DFT results

## PtSn4 [Ccce], (001) surface, 6.5 Å film
PET-OMAD-S (machine-learned potential) results
γ_surf: 0.76 J/m^2

## trigonal In3Ni2(10-10) surface [P-3m1], slab thickness = 11.3 Å
SevenNet-0 (machine-learned potential) results
γ_surf: 0.91 J/m^2

## tetragonal Ni2Fe(001) surface [I4/mmm], slab thickness = 10.6 Å
PET-OMat-S (machine-learned potential) results
γ_surf: 2.30 J/m^2

## C54-titanium disilicide(010) surface, slab thickness = 10.2 Å
DFT (LDA) results
γ_surf: 2.29 J/m^2

## zinc-blende CdS [F-43m], (110) surface, 10.3 Å film
CHGNet 0.3.0 (machine-learned potential) results
γ_surf: 0.23 J/m^2

## AuAg [P-6m2], (11-20) surface, 5.8 Å film
EAM (force field) results
γ_surf: 1.11 J/m^2

## tetragonal AlIn2As3(100) surface [I-4m2], slab thickness = 4.2 Å
PET-OMat-S (machine-learned potential) results
γ_surf: 0.43 J/m^2

## GaBi [P4/nmm], (100) surface, 11.7 Å film
DFT-PBE results
γ_surf: 0.40 J/m^2

## beta-MoB2 [R-3m], (11-20) surface, 9.0 Å film
DFT (LDA) results
remark: doubtful: it includes the strain energy of another functional's geometry
γ_surf: 3.60 J/m^2

## tetragonal AlNiRuTa(110) surface [P4mm], slab thickness = 8.6 Å
SevenNet-0 (machine-learned potential) results
γ_surf: 1.59 J/m^2

## LaPtNiSi2 [I4mm], (100) surface, 4.2 Å film
DFT-PBEsol results
γ_surf: 1.56 J/m^2

## rhombohedral ordered Mg0.5Zn0.5Se(11-20) surface [R3m], slab thickness = 6.1 Å
RPBE results
γ_surf: 0.36 J/m^2